DFT results

[harmonic transition-state theory on rev-vdW-DF2] surface reaction N₂O* → NO* + N* over Rh(111) at a Me-amd coverage of 2.5 per nm², 1.57 nm² cell, Me-amd: N,N'-dimethylacetamidinate (remark: this method missed its lab check on clean surfaces' barriers): log10(k_f/s⁻¹) at 200 °C = 10.3, log10(k_f/s⁻¹) at 300 °C = 10.7, log10(k_f/s⁻¹) at 400 °C = 11.0, log₁₀(k_−1/s⁻¹), reverse step, per site with θ = 1 for each reacting adsorbate, T = 300 °C = -5.1, log10(reaction probability per collision from the gas) at 300 °C, site blocking by the layer ignored = 0.0
[harmonic transition-state theory on r²SCAN+rVV10//rev-vdW-DF2] HCOOH* dissociation to CHOH* and O* on the Ir(111) surface with 1.9 preadsorbed EtCp ligands per nm², 1.61 nm² cell (remark: the same calculation in rev-vdW-DF2 missed its lab check on clean surfaces' barriers): log10(k_f/s⁻¹) at 200 °C = 3.7, log10(k_f/s⁻¹) at 300 °C = 4.8, log10(k_f/s⁻¹) at 400 °C = 5.6, log₁₀(k_−1/s⁻¹), reverse step, per site with θ = 1 for each reacting adsorbate, T = 300 °C = 6.8
[harmonic transition-state theory on rev-vdW-DF2] reaction Mo(N(CH3)2)4* → Mo(N(CH3)2)3* + N(CH3)2* on Si-terminated tetragonal MoSi2(112) precovered with 3.6 N(CH3)2 per nm², 1.65 nm² cell (remark: this method missed its lab check on clean surfaces' barriers; may be too fast, as any rise to the separated fragments isn't counted): log10(k_f/s⁻¹) at 200 °C = -4.2, log10(k_f/s⁻¹) at 300 °C = -1.5, log10(k_f/s⁻¹) at 400 °C = 0.4, log10(reaction probability per collision from the gas) at 300 °C, site blocking by the layer ignored = -14.1
[harmonic transition-state theory on optB88-vdW//rev-vdW-DF2] surface dissociation of AlH₂(acac)* into AlH₂* and acac* on Al-terminated Ni₂Al₃(101̄1), acac: acetylacetonate (remark: the same calculation in rev-vdW-DF2 missed its lab check on barriers; a bond is so stretched that an adsorbate may be little more than its pieces; the saddle has no imaginary mode on a rigid slab; the barrier may be far too high, as the path may not begin at the reactant's lowest pose): log10(k_f/s⁻¹) at 200 °C = 4.6, log10(k_f/s⁻¹) at 300 °C = 6.1, log10(k_f/s⁻¹) at 400 °C = 7.2
[harmonic transition-state theory on r²SCAN+rVV10//rev-vdW-DF2] Hf(NH₃)F₄(a) → Hf(NH₂)F₄(a) + H(a) on HfN(100)-Hf/N (remark: the same calculation in rev-vdW-DF2 missed its lab check on barriers): log10(k_f/s⁻¹) at 200 °C = 1.9, log10(k_f/s⁻¹) at 300 °C = 3.6, log10(k_f/s⁻¹) at 400 °C = 4.8, log₁₀(k_−1/s⁻¹), reverse step, per site with θ = 1 for each reacting adsorbate, T = 300 °C = -11.5
[harmonic transition-state theory on r²SCAN+rVV10//rev-vdW-DF2] MoO₂Br₂* dissociation to MoO₂Br* + Br* on Zn/Mo(110) with 14.3 Zn atoms/nm², 1.12 nm² cell (remark: the same calculation in rev-vdW-DF2 missed its lab check on clean surfaces' barriers; may be too fast, as any rise to the separated fragments isn't counted): log10(k_f/s⁻¹) at 200 °C = 12.5, log10(k_f/s⁻¹) at 300 °C = 12.5, log10(k_f/s⁻¹) at 400 °C = 12.5
[harmonic transition-state theory on RPBE//rev-vdW-DF2] dissociation of Ru(acac)3* into Ru(acac)2* and acac* on Ru(101̄5) with 5.9 preadsorbed Al atoms per nm², 1.69 nm² cell, acac: acetylacetonate (remark: a lower path, on which other bonds change too, may exist; may be too fast, as any rise to the separated fragments isn't counted; the reactant is unbound in this method, so this means little): log10(k_f/s⁻¹) at 200 °C = -4.3, log10(k_f/s⁻¹) at 300 °C = -1.2, log10(k_f/s⁻¹) at 400 °C = 1.1
[harmonic transition-state theory on r²SCAN+rVV10//rev-vdW-DF2] the reaction Al(CH3CH(CH2)CH3)F2* → Al(CH3CH(CH2)CH3)F* + F* on Al/Ru-terminated RuAl(110) (remark: the same calculation in rev-vdW-DF2 missed its lab check on barriers; the slab's lower magnetic state isn't used): log10(k_f/s⁻¹) at 200 °C = 7.0, log10(k_f/s⁻¹) at 300 °C = 8.1, log10(k_f/s⁻¹) at 400 °C = 8.9, common logarithm of the reaction probability per molecule striking the surface from the gas at 300 °C = 0.0